Simulation summary

chromium orthoniobate(100) surface (No. 119), 7.7 Å thick film
functional: DFT-LDA
remark: doubtful: it includes the strain energy of another functional's geometry
surface energy: 1.05 J/m^2

KLaTi₂O₆(100) surface (No. 121), 5.5 Å thick film
functional: SevenNet-0 (machine-learned potential)
surface energy: 0.53 J/m^2

In₂SbBi(010) surface (No. 11), 9.7 Å thick film
functional: SevenNet-l3i5 (machine-learned potential)
surface energy: 0.35 J/m^2

GaAl₃Sb₄(112̄0) surface (No. 160), 6.5 Å thick film
functional: r2SCAN+D3(BJ)
remark: doubtful: it includes the strain energy of another functional's geometry
surface energy: 0.78 J/m^2

ScHgGaO₄(112̄0) surface (No. 160), 8.3 Å thick film
functional: DFT-LDA
remark: doubtful: it includes the strain energy of another functional's geometry
surface energy: 0.97 J/m^2

L11 PtCu(101̄0) surface, 4.7 Å thick film
functional: MACE-MPA-0 (machine-learned potential)
surface energy: 1.73 J/m^2

ThGaSi (I-4m2), (100) surface, 8.3 Å film
functional: DFT (PBEsol)
surface energy: 1.37 J/m^2

KAg₃Se₂(100) surface (No. 12), 22.6 Å thick film
functional: PET-OMAD-S (machine-learned potential)
surface energy: 0.50 J/m^2

SnGeO4 (P-421m), (100) surface, 4.6 Å film
functional: SevenNet-0+D3(BJ) (machine-learned potential)
surface energy: 1.00 J/m^2

InGaAlAs₃(112̄0) surface (No. 156), 4.2 Å thick film
functional: PBEsol+D3
remark: doubtful: it includes the strain energy of another functional's geometry
surface energy: 0.66 J/m^2

IrNiSi₂(100) surface (No. 31), 12.2 Å thick film
functional: DFT (PBE)
surface energy: 1.97 J/m^2

TiMoSi₄(110) surface (No. 22), 6.1 Å thick film
functional: DFT (PBEsol)
remark: doubtful: it includes the strain energy of another functional's geometry
surface energy: 2.69 J/m^2